{"compound": "Σ5(210) boundary in cobalt with S occupying interstice 1 and H occupying interstice 3", "method": "LDA (SIESTA, relaxed, single-ζ)", "specific grain boundary resistance [fΩ m²]": 0.9444}
{"compound": "Cu Σ5(310) GB with S inserted into cavity 2", "method": "LDA (CP2K, on a learned potential's structure)", "specific grain boundary resistance [fΩ m²]": 0.8471}
{"compound": "Σ = 3 (112) boundary in molybdenum with S_Mo at the site of small free volume", "method": "r2SCAN (CP2K, on a learned potential's structure)", "specific grain boundary resistance [fΩ m²]": 1.395}
{"compound": "a (10-15) grain boundary in Ru with its roomy atom taken out", "method": "LDA (SIESTA, on a learned potential's structure, single-ζ)", "specific grain boundary resistance [fΩ m²]": 0.7319}
{"compound": "Cu Σ5(210) GB + C_i (site 2) + O_Cu (loose site)", "method": "LDA (SIESTA, on a learned potential's structure, single-ζ)", "specific grain boundary resistance [fΩ m²]": 1.047}
{"compound": "Σ11(113) grain boundary in copper, modeled in a 4-fold cell with carbon both occupying interstice 2 and replacing the host atom at the large-volume site", "method": "r2SCAN (CP2K, on a learned potential's structure)", "specific grain boundary resistance [fΩ m²]": 0.4553}
{"compound": "Σ13(320) GB of Ir (V_Ir at the tightly packed site)", "method": "LDA (CP2K, on a learned potential's structure)", "specific grain boundary resistance [fΩ m²]": 0.8019}
{"compound": "Σ = 5 (100) twist boundary in Cu", "method": "LDA (SIESTA, on a learned potential's structure, single-ζ)", "specific grain boundary resistance [fΩ m²]": 0.1557}
{"compound": "Σ11(332) grain boundary in Mo with a vacancy at its most open atomic site", "method": "LDA (CP2K, on a learned potential's structure)", "specific grain boundary resistance [fΩ m²]": 0.9008}
{"compound": "Ir Σ3(111) grain boundary with O at interstitial site 1 (2-fold supercell)", "method": "r2SCAN (our DFT code, on a learned potential's structure)", "specific grain boundary resistance [fΩ m²]": 0.8573}
{"compound": "a (10-13) grain boundary in Ru with S in hole 1 and S for its tight atom", "method": "r2SCAN (CP2K, on a learned potential's structure)", "specific grain boundary resistance [fΩ m²]": 0.8348}
{"compound": "Ru (101̄3) GB with O_i (site 1) + C_i (site 2) + O_i (site 3)", "method": "r2SCAN (our DFT code, on a learned potential's structure)", "specific grain boundary resistance [fΩ m²]": 0.9995}
{"compound": "a Σ7(123) grain boundary in Mo with O in hole 1", "method": "LDA (SIESTA, unrelaxed, basis: double-ζ polarised, transmission mesh ang: 130)", "specific grain boundary resistance [fΩ m²]": 0.8426}
{"compound": "Ru (101̄3) GB + C interstitial (site #1)", "method": "r2SCAN (CP2K, on a learned potential's structure)", "specific grain boundary resistance [fΩ m²]": 0.3819}
{"compound": "(101̄4) Ru grain boundary containing one O atom in each of interstitial voids 1 and 3", "method": "LDA (SIESTA, unrelaxed, basis: double-ζ polarised, transmission mesh ang: 130)", "specific grain boundary resistance [fΩ m²]": 0.818}
{"compound": "a Σ3(112) grain boundary in Mo with C in hole 1", "method": "LDA (CP2K, unrelaxed, basis: double-ζ polarised, mesh ang: 28, reach ang: 12, transmission mesh ang: 130)", "specific grain boundary resistance [fΩ m²]": 1.001}
{"compound": "H-decorated Σ3(111) GB in W (interstitial position 1)", "method": "LDA (CP2K, on a learned potential's structure)", "specific grain boundary resistance [fΩ m²]": 1.590}
{"compound": "Ru (101̄3) grain boundary with interstitial C at site 1 and substitutional S at the loose site", "method": "r2SCAN (our DFT code, on a learned potential's structure, mesh ang: 32, transmission mesh ang: 130)", "specific grain boundary resistance [fΩ m²]": 0.6839}
{"compound": "a Σ5(210) grain boundary in Cu with O in hole 1 and O for its roomy atom and its tight atom taken out", "method": "LDA (CP2K, unrelaxed, minimal basis)", "specific grain boundary resistance [fΩ m²]": 2.148}
{"compound": "Σ = 5 (100) twist boundary in Rh", "method": "LDA (CP2K, on a learned potential's structure)", "specific grain boundary resistance [fΩ m²]": 0.4472}
{"compound": "Cu Σ5(310) GB + S_i (site 1) + O_Cu (loose site)", "method": "LDA (CP2K, unrelaxed, minimal basis)", "specific grain boundary resistance [fΩ m²]": 1.151}
{"compound": "Σ7(123) grain boundary in W with O in hole 1 and Si for its tight atom", "method": "LDA (SIESTA, on a learned potential's structure, single-ζ)", "specific grain boundary resistance [fΩ m²]": 2.039}
{"compound": "Co Σ11(113) grain boundary with B at interstitial site 1 and B substituted at the loose site", "method": "r2SCAN (our DFT code)", "specific grain boundary resistance [fΩ m²]": 1.137}
{"compound": "Σ3(112) grain boundary in W with P at interstitial site 1 and S at both the roomy and tight substitutional sites (3-fold supercell)", "method": "LDA (CP2K, on a learned potential's structure)", "specific grain boundary resistance [fΩ m²]": 1.639}
{"compound": "B-decorated Σ3(112) GB in Ir (interstitial position 1)", "method": "LDA (SIESTA, on a learned potential's structure, single-ζ)", "specific grain boundary resistance [fΩ m²]": 0.5182}
{"compound": "Σ5(210) grain boundary in rhodium with hydrogen occupying interstice 2 and chlorine replacing the host atom at the spacious site", "method": "LDA (SIESTA, on a learned potential's structure, single-ζ)", "specific grain boundary resistance [fΩ m²]": 0.8429}
{"compound": "Σ5(310) GB in cobalt (second configuration) containing hydrogen and boron interstitials at sites 1 and 3 respectively", "method": "r2SCAN (our DFT code, mesh ang: 32, transmission mesh ang: 130)", "specific grain boundary resistance [fΩ m²]": 0.8952}